Compound	Space group	Case	Functional	Remark	E_ads(dissociated H2, adjacent fragments, r2SCAN) [eV]
(11-20) SrLaPTe surface	R3m, #160	-	DFT (r2SCAN)	on (11−20), next to La, P and Sr	-0.56
(010) ordered Hf0.5Zr0.5PdAu2 surface	P2/c, #13	-	DFT (r2SCAN)	on (010), nearest to Au	-0.07
IrSiTe	Pbca	(001) surface	DFT (r2SCAN)	on (001), next to Ir	-0.51
(116) CaPdAs surface	I4_1md, #109	-	DFT (r2SCAN)	on the Pd side of (116), next to Ca and Pd	-0.45
(021) KNi2CoO4 surface	Cmmm, #65	-	DFT (r2SCAN)	on (021), next to Ni and O	-0.10
(100) orthorhombic calcium zirconium oxide surface	-	-	DFT (r2SCAN)	on (100), nearest to O and Zr	-0.15
(001) W2MoTe4 surface	P-1, #2	-	DFT (r2SCAN)	on (001), next to Mo, Te and W	0.67
(0001) MnHfO3 surface	R-3, #148	-	DFT (r2SCAN)	on (0001), next to Mn and O	0.73